DFT results

When a pair of neutral Ru and In atoms in vacuum (lowest electronic state found, positive if the In end is positive) is calculated with scalar-relativistic r²SCAN, the net electric dipole at a pair distance of 1.4 Å is -1.19 D, the net electric dipole at a pair distance of 1.5 Å is -1.26 D, the net electric dipole at a pair distance of 1.6 Å is -0.97 D, the net electric dipole at a pair distance of 1.8 Å is 0.31 D, the net electric dipole at a pair distance of 2 Å is 0.28 D and the net electric dipole at a pair distance of 2.2 Å is 0.34 D. When P42/nmc tetragonal ZrO$_2$, Bi on 12.5% of cation sites, compensating O vacancies on 3.12% of O sites (stress-free, one quasi-random Zr28Bi4O62 cell) is calculated with r²SCAN+rVV10, the effective coordination number of Bi is 5.8, the mean Bi bond length is 2.298 Å, the effective coordination number of Zr is 6.6, the mean Zr bond length is 2.151 Å, the effective coordination number of O is 3.3 and the mean O bond length is 2.161 Å. We ran rev-vdW-DF2 on r²SCAN+rVV10 geometries on one Hf atom on a free-standing trigonal-prismatic (1H) MoSe$_2$ monolayer lacking one Se atom in the upper face and the Se atom directly beneath it (remark: not checked against measurements; leaving the opening costs more) and found that its energy barrier for passing through the monolayer from the landing site is 2.21 eV. When F at an interstitial site in amorphous In-Zn oxide (In:Zn = 1:5 at. ratio) (charge -1, as a fluoride ion, with F bonded to In at 2.13 Å, In at 2.38 Å) is calculated with r²SCAN (remark: a learned potential made the glass), the wavenumber of the highest harmonic normal mode of the defect in a frozen host is 377 cm-1 and the Bader partial charge on that fluorine is -0.81 e. We ran RPBE-D3//r²SCAN+rVV10 on In(NMe2)3 adsorbed on bare β-Ga2O3(010) (coverage 0.73 per nm², intact) (remark: not checked against measurements; counts from the monomer, though the vapour can be largely dimers; the surface is metastable, as it has a lower form) and found that its adsorbate binding energy E$_b$ (more negative = stronger binding) is -4.74 eV. When an In atom (bonded to 6 O at 2.10 to 2.39 Å) in amorphous In-Ga oxide (In:Ga = 2:1) (defect-free, quenched sample 1) is calculated with r²SCAN with semicore states (remark: such values missed their lab check, which had only other elements; a learned potential made the glass), the ¹¹⁵In quadrupolar coupling constant C_Q is -157 MHz. When the reaction 6 Al(CH3CH(CH2)CH3)3(g) + 1/2 [ScCl3]2(g) → Al3Sc(s) + 3 Al(CH3CH(CH2)CH3)2Cl(g) + 12 CH3C(CH2)CH3(g) + 6 H2(g) is calculated with ωB97M(2) with measured sublimation enthalpies and rev-vdW-DF2's formation energy of the solid (remark: the same calculation in ωB97M-V missed its lab check), the enthalpy change of the reaction at 298 K is 7.84 eV. When an O atom (bonded to 1 Ga and 2 Zn at 1.87 to 1.90 Å) in amorphous In-Ga-Zn oxide (In:Ga:Zn = 1:1:2) (defect-free, quenched sample 6) is calculated with r²SCAN (remark: such values missed their lab check; a learned potential made the glass), the ¹⁷O quadrupole coupling constant (C_Q) is 4.70 MHz and the quadrupolar asymmetry parameter η$_Q$ is 0.38. We ran PBEsol ΔSCF on r²SCAN+rVV10 geometries on a Cl atom (in Cl2MoO2; bonded to Mo) of reacted MoO2Cl2 (split into ClMo (on Al), 2 × O (on Al) and Cl (on Al)) on clean (111) surface of aluminum (coverage 0.91 per nm²) (remark: not checked against measurements; other products may be lower) and found that its Cl 2p3/2 binding energy shift relative to Cl bonded to Mo in gas-phase MoO$_2$Cl$_2$ (work function of the adsorbate-free surface added) is -4.17 eV. When the gas-phase reaction between TaF$_5$ and SiH$_3$ yielding TaF$_4$ and SiH$_3$F by abstraction is calculated with CCSD(T)//ωB97X-D3(BJ) (remark: the same calculation in ωB97M-V missed its lab check on transition metals' reaction enthalpies; strong spin-orbit coupling is left out), the Δ$_r$H(298 K) is -47.0 kJ mol⁻¹. When missing O atom near the interface of a SiO$_2$ film on Si(111) (1.0 Å into the amorphous SiO2 from interface 2, at a site bonded to 2 Si) is calculated with r²SCAN (remark: one site in one model; not converged with the cell's size; the same calculation in HSE06 missed its lab check), the effective Hubbard correlation energy U of the defect at charge +1 is -2.10 eV. We ran LAK on r²SCAN geometries on I-doped ZnO (P63mc, 2.78% of O sites substituted, 1.2×10²¹ cm⁻³) (periodic array of neutral dopants, at the undoped r2SCAN lattice, no spin-orbit coupling) (remark: not checked against measurements) and found that its scattering potential of the dopant for conduction electrons (product of cell volume and r.m.s. matrix element, wave vector change 0.60 Å⁻¹, 1.05 eV from the band edge) is 81 eV Å³.